Calculated properties

Calculations on the band of the rock of SiH3 bonded to Ge (2 modes per cell) at the reacting site after the step SiH3CH3(g) → SiH3* + CH3* (at neighbouring atoms of two dimers in one row (bare Ge and bare Ge)) on (001) face of silicon (2×1 structure, rest of the surface covered with H) (2.4 nm² surface cell) with rev-vdW-DF2 (remark: not checked against measurements; the product may have lower forms) yield an integrated IR absorption intensity per cell, polarised along the surface normal of 0.8 km/mol.

With optB88-vdW//rev-vdW-DF2, we obtain for layer of F adatoms on the (100) surface of TiN with mixed N-Ti termination (supercell area of 1.07 nm²) (remark: not checked against measurements; the surface itself rearranges; may be far too high, as forms that rebuild the surface were set aside) an average formation energy per adsorbate at a coverage of 17.7 nm⁻², relative to gas-phase F2 of -3.37 eV.

Calculations on the Li_i defect in β-Ga2O3 in C2/m, #12 (ground-state structure at each charge state q) with HSE06 (remark: not checked against measurements) yield a formation energy relative to the unstrained crystal at -1.5% hydrostatic volume strain, charge +1, Fermi energy at the valence band edge of 98 meV, a formation energy relative to the unstrained crystal at +1.5% hydrostatic volume strain, charge +1, Fermi energy at the valence band edge of -92 meV, a strain-induced shift in formation energy under -2% in-plane biaxial strain on (001), q = +1, E_F = E_VBM of 318 meV, a strain-induced shift in formation energy under +2% in-plane biaxial strain on (001), q = +1, E_F = E_VBM of -168 meV, a ΔE_f (q = +1, E_F = E_VBM) at -1% strain under uniaxial stress along [100] of 91 meV and a ΔE_f (q = +1, E_F = E_VBM) at +1% strain under uniaxial stress along [100] of -90 meV.

With RPBE + transition-state theory with a kT/h prefactor, we obtain for V_O defect in the interface region of a-Al2O3 on a-InGaZn4O7 (6.4 Å into the amorphous InGaZn4O7 from interface 1, total charge 0, reaction: the O vacancy + H2 → 2 H on its cations) (remark: one path at one site in one model; not checked against measurements) a log10 of the ZPE-corrected forward rate constant in s⁻¹ at 125 °C of 2.8, a log10 of the ZPE-corrected forward rate constant in s⁻¹ at 400 °C of 7.1, a log10 of the ZPE-corrected reverse rate constant in s⁻¹ at 125 °C of 0.6 and a log10 of the ZPE-corrected reverse rate constant in s⁻¹ at 400 °C of 5.9.

With rev-vdW-DF2, we obtain for H atom transfer from adsorbed AlH2(CH3) to the Al-terminated Al3Ti(110) surface, leaving AlH(CH3)* a breaking Al-H bond distance at the TS of 2.84 Å, a TS imaginary mode frequency with a frozen slab (absolute value) of 450 cm-1, a total net Bader charge of the adsorbed species in the TS geometry of -1.23 e and a ZPVE correction to the forward barrier height of -0.08 eV.

With transition-state theory on rev-vdW-DF2//r2SCAN+rVV10, we obtain for the reaction ethanedithiol → C2H5S2* + H* (by S-H scission, opening one of the surface's Si-O bonds; ethanedithiol = 1,2-ethanedithiol) on amorphous SiO2 surface bearing 4.1 OH groups per nm² (cell footprint 1.45 nm², gas pressure set to 10 Pa) (remark: this method missed its lab check on sticking probabilities; one patch of a glass that a learned potential made; the slab has a lower form) an Arrhenius E_a of the reaction from the adsorbed state at 250 °C of 1.40 eV, a log10 k_fwd (k_fwd in s⁻¹, adsorbed reactant) at 250 °C of -1.9, a log10 of the back-reaction rate constant in s⁻¹ at 250 °C of 5.0 and a base-10 logarithm of the per-site forward rate in s⁻¹ at 250 °C, assuming no reverse reaction of -6.5.

With r2SCAN, we obtain for an O atom (bonded to 2 In and 2 Ga; 3.84 Å from the defect) at interstitial H (charge -1; as a hydroxyl; nearest metals Ga at 2.4 Å, Ga at 2.5 Å, Ga at 2.5 Å, Ga at 2.8 Å and In at 2.9 Å) in In-Ga-O in the amorphous phase (In:Ga at. ratio 1:1) (remark: not checked against measurements; a learned potential made the glass; it may ionize in a larger cell; metals trap two of the electrons, and in HSE06 such forms are almost never as stable as charge +1; includes a lasting rearrangement of the glass; without the cell's charged background, about 0.2 eV higher per unit of positive charge; with the core hole its sign may differ) an initial-state oxygen 1s core-electron binding energy minus its mean value in the film without defects of -0.21 eV and an O 1s binding energy shift without final-state effects, relative to the same atom in the absence of the defect of -0.25 eV.

Calculations on an O vacancy in amorphous In-Ga-Zn oxide (In:Ga:Zn = 5:1:6) (162-atom sample no. 2) with DD-PBE0 + transition-state theory with r2SCAN prefactors (remark: a learned potential made the glass; not checked against measurements; corrected for the glass's own relaxation) yield a log D (base 10, D in cm²/s) at 300 °C with E_F pinned at the CBM and trapping in the 0 charge state of -13.7 and a log D (base 10, D in cm²/s) at 400 °C with E_F pinned at the CBM and trapping in the 0 charge state of -11.7.

Calculations on monoclinic (P21/c) ZrO2 with Ge on 18.8% of the cation sites (stress-free, one quasi-random Zr26Ge6O64 cell) with HSE06 (remark: the monoclinic phase is strongly distorted) yield a one third of the trace of the static dielectric tensor at fixed strain of 18.9, a lowest eigenvalue of the clamped static dielectric tensor of 15.5, an intermediate principal component of the static permittivity tensor (clamped) of 18.5 and a largest principal static dielectric constant at fixed strain of 22.7.

With rev-vdW-DF2, we obtain for the reaction Al(CH3)3I* → Al(CH3)3* + I* on Al-terminated Al3Ta(110) (remark: this method missed its lab check; only an estimate, as no saddle converged) an energy barrier for the surface reaction from the adsorbed initial state of 0.23 eV.

With r2SCAN+rVV10, we obtain for the reaction H* + H* → H2(g) (recombinative desorption) at neighbouring atoms of two dimers in one row (Ge-H and Ge-H) on H-covered Ge(001)-(2×1) with one Ga atom as the other half of the first atom's dimer (Ga left uncapped by H, simulation cell 2.56 nm² in area) a R(H-H) in the transition-state geometry, new bond of 0.94 Å, a R(Ge-H) in the transition-state geometry, shorter of the two bonds broken of 1.93 Å, a TS bond length of the longer of the two Ge–H bonds that are cleaved of 1.93 Å and a lower bound on ν‡ (imaginary mode, absolute value) of 233 cm-1.

With r2SCAN+rVV10, we obtain for AlMe2Cl adsorbed on bare rutile GeO2(110) (0.93 intact molecules per nm²) (remark: at best metastable, as a reacted form is lower in r2SCAN+rVV10) a Bader charge on the adsorbate (net, positive for electron loss) of 0.24 e and an E_vac(after adsorption) − E_vac(before adsorption) of -0.11 eV.

Calculations on gaseous SiEt(OMe)3 (name: ethyltrimethoxysilane) with binary-encounter-Bethe (BEB) theory on Hartree-Fock orbitals with an ωB97M-V threshold (remark: not checked against measurements) yield a Maxwellian EII rate coefficient at kT_e = 2 eV of 2.4e-16 m³/s, a Maxwellian EII rate coefficient at kT_e = 3 eV of 2.4e-15 m³/s, a Maxwellian EII rate coefficient at kT_e = 5 eV of 1.9e-14 m³/s and a Maxwellian EII rate coefficient at kT_e = 10 eV of 1.2e-13 m³/s.

With r2SCAN+rVV10//rev-vdW-DF2, we obtain for RhCl(CO)* dissociation into RhCl* and CO* on Cl-precovered Rh(111) (3.0 Cl/nm²) (supercell area of 1.01 nm²) (remark: the same calculation in rev-vdW-DF2 missed its lab check on clean surfaces' barriers; the saddle has no imaginary mode on a rigid slab; the slab's lower magnetic state isn't used) an energy barrier for the surface reaction from the adsorbed initial state of 0.75 eV, an E_TS − E(separately adsorbed products) of 0.17 eV and a transition-state destabilization relative to the clean surface, both energies referenced to the gas (positive = less stable) of 0.27 eV.

With optB86b-vdW on r2SCAN geometries, we obtain for vacancy-mediated migration of silver in tetragonal WSi2 in I4/mmm, #139 (on the Si sublattice, in a pair with one Si vacancy) (remark: not checked against measurements; may not be converged with the cell's size) an E_b(solute–vacancy), with E_b > 0 for attraction of -0.27 eV.

Calculations on CH3NH2(ads) → CH3(ads) + NH2(ads) on mixed-terminated (Al/Sc) Al3Sc(111) with harmonic transition-state theory on rev-vdW-DF2 (remark: this method missed its lab check on barriers) yield a decadic logarithm of the forward rate coefficient in s⁻¹ at 200 °C of -4.6, a decadic logarithm of the forward rate coefficient in s⁻¹ at 300 °C of -1.5, a decadic logarithm of the forward rate coefficient in s⁻¹ at 400 °C of 0.8, a log10 of the site-normalized backward rate constant in s⁻¹ at unit coverages, 300 °C of -7.4 and a reactive sticking coefficient at 300 °C (log10) of -8.1.

With PBE0-D3(BJ)//ωB97X-D3(BJ), we obtain for the gas-phase dissociative electron attachment e⁻ + ZnFBr → ZnF + Br⁻ (remark: not checked against measurements) a thermodynamic threshold (T = 0 K) of 0.54 eV.

With HSE06, we obtain for the V_Si defect in zinc-blende SiGe (an ordered alloy, charge -3, spin 1/2, about C2v symmetry, nucleus: Si with 4 Ge at 2.40 to 2.44 Å, 4.47 Å from the atom with the most spin, mean of 4 alike) (remark: rough, as it's sensitive to the k-mesh; the isotropic part lacks core polarization) an eigenvalue of A(²⁹Si) closest to zero of -6.08 MHz, a ²⁹Si hyperfine parameter A_2 (principal values ordered by magnitude) of -6.17 MHz and a largest-magnitude principal value of the ²⁹Si hyperfine tensor of -10.8 MHz.

Calculations on ruthenium at the coincidence-lattice interface of copper (111) with the oxygen-terminated (0001) face of α-quartz SiO2 (on the most strongly compressed Cu site, 0.66 nm²/solute, 4:1 matched surface cells, rotated 0°, SiO2 strained by 2.8%/2.8%) with r2SCAN (remark: not checked against measurements; an idealized interface, with no sites tried inside the SiO2) yield an energy of the segregated solute minus that of the solute on a substitutional site in bulk Cu of -0.10 eV.

With HSE06, we obtain for the Ga_Y defect in yttrium aluminum garnet (Y3Al5O12) a shortest Ga–O bond length, q = 0 of 2.04 Å, a Δr(Ga) from the lattice site, q = 0 of 0.51 Å, a shortest Ga–O bond length, q = -2 of 2.48 Å and a Δr(Ga) from the lattice site, q = -2 of 0.01 Å.

Calculations on the Ge_B defect in cubic BAs (net charge +1 per defect, number density 1 x 10^20/cm^3, scattering by free charge carriers excluded) with r2SCAN + T-matrix and Boltzmann transport (remark: this method missed its lab check on dopants that give free carriers) yield a lattice contribution to thermal conductivity at 300 K including boundary scattering with L_b = 20 nm of 19.5 W/(m·K), a lattice contribution to thermal conductivity at 300 K including boundary scattering with L_b = 100 nm of 55.9 W/(m·K) and a lattice contribution to thermal conductivity at 300 K including boundary scattering with L_b = 1000 nm of 120 W/(m·K).

With PBE0-D3(BJ)/SMD//B3LYP-D4, we obtain for the aqueous Ga(OH)2(H2O)-OGa(OH)2(H2O) + HCl reaction (Ga–O cleavage, Ga2O3 cluster model) (3 additional explicit water molecules, 1 M preassociated etchant, incoming ligand binds to the metal first) (remark: this method missed its lab check; the change with temperature is unreliable; the metal has fewer neighbors than in many solids, so may react far more easily than its film; the metal may hold too few waters; ωB97M-V's barriers on metals are below measured ones; forms with a further bridge, which can be much lower, were left out) a base-10 logarithm of the per-bond Eyring rate in s⁻¹ at 80 °C and a pre-associated etchant concentration of 1 mol L⁻¹ of 8.1.

Calculations on the reaction Sn (second layer) + Ge (top layer) → Sn (top layer) + Ge (second layer) (direct exchange between the top two layers; the two bonded atoms swap places directly, with no adatom or vacancy to help) on hydrogen-terminated Ge(001)-2×1 surface (2.56 nm² supercell) with transition-state theory on HSE06-D3(BJ)//r2SCAN+rVV10 with a ωB97M-V cluster correction (remark: not checked against measurements) yield a common logarithm of the reaction rate constant over the barrier (s⁻¹) at T = 300 °C of -14.3, a common logarithm of the reaction rate constant over the barrier (s⁻¹) at T = 400 °C of -10.0 and a common logarithm of the reaction rate constant over the barrier (s⁻¹) at T = 500 °C of -6.9.

With ωB97X-D3(BJ), we obtain for the gas-phase ligand exchange Ir(acac)(cod) + BH3 → IrH(cod) + BH2OC(CH3)(CHC(CH3)(O)) (acac: acetylacetonate, cod: 1,5-cyclooctadiene) an entropy of reaction at 298 K and 1 bar of 38.6 J/(mol K) and a ΔZPVE from reactants to products of 10.2 kJ mol⁻¹.